First-principles data

(100)-oriented Si0.5Ge0.5 with a 2×1 surface whose dimer atoms each carry one H, etch step (*Si)Si(OH)3 + H2O(g) → *SiH + Si(OH)4(g) (H2O breaking the last Si-Si back bond; once the site has reacted with 2 H2O), at the Si that starts bonded to O at 1.63, O at 1.64, O at 1.65 and Si at 2.36 Å, whose 2.36 Å bond breaks, 1.22 nm² cell
functional: RPBE//r2SCAN+rVV10
remark: not checked against measurements; one random arrangement of the alloy
adsorption energy before reaction (negative if bound): -0.16 eV